First-principles data

HSE06 hybrid DFT run on SnHf3Zn4O12 (P-1) (remark: doubtful: it includes the strain energy of another functional's geometry) finished: ΔH_mix relative to ZnHfO3 (Pnma) and ZnSnO3 (Pnma) = -0.480 meV atom⁻¹